Simulation summary

At the r²SCAN+rVV10 level, a Hf$_{2}$S (0001)/B (10-11) stack (remark: this method failed a lab check: work of separation) shows a work of separation of 4.27 J/m².
At the r²SCAN+rVV10 level, two-layer Al$_{2}$Si$_{2}$O$_{5}$(OH)$_{4}$ shows a work of separation of 0.283 J/m², a shear stiffness of 15.5 GPa/nm and a gap between the layers' outermost nuclei of 1.859 Å.
According to r²SCAN+rVV10, NiAl (110) in contact with AlPO$_{4}$ (10−12) (berlinite structure) (remark: this method failed its lab check) has a work of separation of 0.66 J/m², a work of adhesion (at most twice the metal's surface energy) of 0.66 J/m² and a contact angle of 132 degrees.
At the r²SCAN+rVV10 level, a Mo$_{3}$B$_{2}$ (201)/Y$_{3}$Al$_{5}$O$_{12}$ (110) stack (remark: this method failed a lab check: work of separation) shows a work of separation of 1.85 J/m².
According to r²SCAN+rVV10, a Cu$_{3}$TaTe$_{4}$ (110)/NiFe$_{2}$O$_{4}$ (100) [spinel (110)] stack has a work of separation of 0.98 J/m² and an interface dipole of 0.13 eV.
According to r²SCAN+rVV10, a CuS (0001)/Ge$_{2}$Sb$_{2}$Te$_{5}$ (0001) stack (remark: this method failed a lab check: work of separation) has a work of separation of 0.40 J/m².
At the r²SCAN+rVV10 level, a Si$_{2}$N$_{2}$O (100)/SnWO$_{4}$ (010) stack shows a work of separation of 1.08 J/m² and an interface dipole of -0.16 eV.
At the r²SCAN+rVV10 level, I4/mcm Ba3SiO5(112) on Cmcm CaPtO3(110) shows a work of separation of 0.95 J/m².
In the lab, Ag on SiO2 shows a work of adhesion of 0.174 J/m² (1373 K, liquid metal, in He-5%H2, sessile drop). According to r²SCAN+rVV10, Ag (111) in contact with SiO$_{2}$ (111) (α-cristobalite structure) (remark: this method failed a lab check: a work of adhesion's change between two substrates) has a work of separation of 0.27 J/m², a work of adhesion (at most twice the metal's surface energy) of 0.27 J/m² and a contact angle of 141 degrees.
According to r²SCAN+rVV10, an InGaO$_{3}$ (0001)/Sr$_{3}$P$_{4}$ (100) stack has a work of separation of 1.45 J/m² and an interface dipole of 2.43 eV.
At the r²SCAN+rVV10 level, P63/mmc CuS(0001) on P-4m2 AlInP2(112) [zincblende (110)] (remark: this method failed a lab check: work of separation) shows a work of separation of 0.63 J/m².
At the r²SCAN+rVV10 level, a TiO$_{2}$ (110) (P4$_{2}$/mnm)/CuInO$_{2}$ (01-12) stack shows a work of separation of 0.57 J/m² and an interface dipole of 0.40 eV.
According to r²SCAN+rVV10, an A15 W (111)/Sb$_{2}$TeSe$_{2}$ (0001) stack (remark: this method failed a lab check: work of separation) has a work of separation of 2.92 J/m².
At the r²SCAN+rVV10 level, an AgAlS$_{2}$ (101)/MgGeP$_{2}$ (101) stack, coincidence cell 2 shows a work of separation of 1.01 J/m² and an interface dipole of 0.82 eV.
According to r²SCAN+rVV10, P-43m Cu3TaS4(110) on F-43m AlAs(110) has a work of separation of 0.72 J/m² and an interface dipole of 1.45 eV.
According to r²SCAN+rVV10, Cd (0001) in contact with LiTaO$_{3}$ (11−20) (lithium niobate structure) (remark: this method failed a lab check: a work of adhesion's change between two substrates) has a work of separation of 0.40 J/m², a work of adhesion (at most twice the metal's surface energy) of 0.40 J/m² and a contact angle of 98 degrees.
According to r²SCAN+rVV10, a Ca$_{4}$Bi$_{2}$O (001)/Si (111) stack has a work of separation of 1.08 J/m² and an interface dipole of -1.46 eV.
At the r²SCAN+rVV10 level, a SrBi$_{2}$O$_{4}$ (100)/SiO$_{2}$ (100) (I-42d) stack shows a work of separation of 0.43 J/m² and an interface dipole of -1.92 eV.
According to r²SCAN+rVV10, R-3m Ca2AsI(10-11) on C2/c CaAl4O7(11-1) has a work of separation of 1.10 J/m² and an interface dipole of -1.10 eV.
According to r²SCAN+rVV10, a TaAs (001)/Ni$_{3}$C (10-14) stack (remark: the work of separation and contact potential missed their lab checks) has a work of separation of 2.93 J/m² and a contact potential of -0.48 eV.
According to r²SCAN+rVV10, a NbAs (001)/FeP$_{2}$ (101) stack (remark: this method failed a lab check: work of separation) has a work of separation of 2.70 J/m².
At the r²SCAN+rVV10 level, a CuInS$_{2}$ (101)/SiO$_{2}$ (110) (I-42d) stack shows a work of separation of 0.27 J/m² and an interface dipole of -0.30 eV.
According to r²SCAN+rVV10, a BAs (110)/CuRhO$_{2}$ (10-14) stack has a work of separation of 1.92 J/m² and an interface dipole of -0.83 eV.
At the r²SCAN+rVV10 level, a rhombohedral Ga$_{2}$O$_{3}$ (10-11)/BeO (10-10) stack shows a work of separation of 2.51 J/m² and an interface dipole of 0.09 eV.
According to r²SCAN+rVV10, a Ba$_{3}$Nb$_{2}$O$_{8}$ (0001)/Al$_{4}$C$_{3}$ (0001) stack has a work of separation of 0.65 J/m², a shortest distance across of 1.96 Å and an interface dipole of -2.88 eV.
According to r²SCAN+rVV10, a RbCl (100)/In$_{2}$O$_{3}$ (100) stack has a work of separation of 0.60 J/m² and an interface dipole of -1.81 eV.
According to r²SCAN+rVV10, a TaN (10-10) (P-62m)/InSb (110) stack (remark: this method failed a lab check: work of separation) has a work of separation of 1.72 J/m².
According to r²SCAN+rVV10, a BaCu$_{2}$S$_{2}$ (001)/Ba$_{2}$PCl (0001) stack has a work of separation of 0.44 J/m².
According to r²SCAN+rVV10, P63/mmc Sc2O2S(0001) on R-3c GaF3(0001) has a work of separation of 1.19 J/m² and an interface dipole of -2.09 eV.
At the r²SCAN+rVV10 level, a Ni$_{2}$Ge (101)/CuRhO$_{2}$ (10-14) stack (remark: this method failed a lab check: work of separation) shows a work of separation of 1.70 J/m².
At the r²SCAN+rVV10 level, a NiS (10-11)/MnTiO$_{3}$ (01-12) stack (remark: this method failed a lab check: work of separation) shows a work of separation of 0.73 J/m².
According to r²SCAN+rVV10, a TaN (10-10) (P-62m)/TlBiS$_{2}$ (01-12) stack (remark: this method failed a lab check: work of separation) has a work of separation of 2.03 J/m².